First-principles data

According to r²SCAN, AlGa₆Mg₂ (Amm2) has a bare Drude plasma energy of 7.09 eV, a lowest bare plasma energy over all polarisations of 6.59 eV, a lowest plasmon energy ħω_pl of 13.61 eV, a plasmonic FOM (−Re ε/Im ε) at 633 nm of 1.9, a total solar absorptance of an opaque surface of 12 % and a visible transmittance T_vis at a film thickness of 10 nm of 9 %.
At the r²SCAN level, NiCeB₄ (I4/mmm) shows an ε1 at 633 nm of -1.0 and an Im(ε) at 633 nm of 17.
According to r2SCAN+U, inverse spinel Fe₂CuO₄ (Imma) has a bulk modulus K of 181 GPa.
According to r²SCAN, AlSc₆As₂ (P6̄2m) has an on-site magnetic moment m_Al of -0.06 μ_B.
According to r²SCAN, AuNiY (C2/m) has a ρλ along the worst axis of 25.1 ×10⁻¹⁶ Ω m².
According to r²SCAN, Au₇Mn (I4/mmm) (remark: metallic, and in good metals electrons carry most of the heat) has a B/G ratio of 5.44, a speed of sound (longitudinal) of 3.26 km/s, a shear sound velocity of 1.25 km/s, an average sound velocity of 1.42 km/s, a θ_Debye of 164 K and a glass limit of κ_lat of 0.48 W m-1 K-1.
At the r2SCAN+rVV10 level, CuBaAsSe₃ (P2₁/m) shows a Cu quadrupolar coupling constant CQ (absolute value) of 8.67 MHz, a highest Cu NQR frequency of 4.45 MHz, a Vzz(As) of -4.62 ×10²¹ V/m², an asymmetry parameter η of the As EFG tensor of 0.37, an As quadrupolar coupling constant CQ (absolute value) of 34.8 MHz and a highest As NQR frequency of 17.8 MHz.
At the r²SCAN level, Al₈Zr₃Sc (R3m) shows a bulk modulus under hydrostatic loading of 115 GPa.
At the r²SCAN level, Mg₂La₃Ca (P4/mmm) shows an ε1 at 633 nm of -10 and an Im(ε) at 633 nm of 15.
At the r2SCAN+rVV10 level, Bi₂CeTl₃S₆ (C2/m) shows a saturation magnetization of 0.036 T.
According to r²SCAN, AlIn₃Ca₄ (P4/mmm) has a reflectance at a wavelength of 450 nm of 60 %, a reflectance at a wavelength of 550 nm of 54 %, a reflectance at a wavelength of 633 nm of 66 % and a reflectance at a wavelength of 650 nm of 66 %.
At the r²SCAN level, ZnRh₃Mg₂Y₃ (Amm2) shows an ε1 at 633 nm of -2.8 and an Im(ε) at 633 nm of 18.
At the r²SCAN level, SrPa9O20 (P-1) shows a net magnetization of 0.23 μB per atom.
According to r²SCAN, PtRh₅Zr₂ (Pbam) has a bare plasma frequency ωpl of 5.27 eV, a root-mean-square Fermi velocity of 5.02 ×10⁵ m/s, a ρ0 × λ of 9.52 ×10⁻¹⁶ Ω m², a lowest Drude plasma frequency of 5.02 eV, a largest intraband plasma frequency of 5.62 eV and a ρ0λ along the best axis of 8.60 ×10⁻¹⁶ Ω m².
According to r²SCAN, BiNi₂LaAs (P4/nmm) has a lightness in the CIE L*a*b* color space of 74, an a* of -1, a b* (CIELAB color) of 6 and a colour coordinate C* (CIELAB) of 6.
At the r2SCAN shifted to the HSE06 gap level, InAuS₂ (R3̄m) shows a n(E ⊥ c) at 589 nm of 2.65 and a n (E ∥ c, λ = 589 nm) of 3.00.
At the r2SCAN+rVV10 shifted to the HSE06 gap level, UTl₂KSe₄ (P2/m) shows a 589 nm index of refraction with vibration direction approximately normal to (100) of 2.87, a refractive index along the b axis at 589 nm of 3.26 and a n (λ = 589 nm, E at 6° to c) of 3.42.
At the r2SCAN+rVV10 level, NbSbF₁₀ (P1̄) shows a mean atoms-in-molecules (AIM) charge on Nb of 3.13 e, a mean atoms-in-molecules (AIM) charge on Sb of 3.41 e and a mean atoms-in-molecules (AIM) charge on F of -0.65 e.
At the r²SCAN level, Co₄Hf₂P₃ (P6̄2m) shows a Bader volume averaged over Hf sites of 12.2 Å3, a Bader volume averaged over Co sites of 11.0 Å3 and a Bader volume averaged over P sites of 14.6 Å3.
According to r²SCAN, AlZn₄Au₃Sr₂ (P4̄m2) has a Sr 4d projected DOS at the Fermi level (states/eV per Sr atom) of 0.78, an Au 5d projected DOS at the Fermi level (states/eV per Au atom) of 0.070, a Zn 3d projected DOS at the Fermi level (states/eV per Zn atom) of 0.007 and an Al 3p projected DOS at the Fermi level (states/eV per Al atom) of 0.66.
At the r²SCAN level, La4RuRh2 (C2/m) shows a G of 17.0 GPa, a tensile modulus of 46.7 GPa, a negative ratio of transverse to axial strain of 0.37, a volumetric mass density of 7.97 g/cm3, a bulk modulus under hydrostatic loading of 57.2 GPa and a universal anisotropy factor AU of 1.0.
According to r²SCAN, Ti₆As₂O (C2/m) has a ρλ along the worst axis of 32.4 ×10⁻¹⁶ Ω m².
At the r²SCAN level, NOBr (P2₁/c) shows an Eg (r2SCAN, no SOC) of 1.57 eV.
According to r2SCAN+rVV10 shifted to the HSE06 gap, ZnCuRbSe₂ (Cmme) has a refractive index at 589 nm for light polarized along a of 2.43, a refractive index along the b axis at 589 nm of 2.31 and a n (E ∥ c, λ = 589 nm) of 2.42.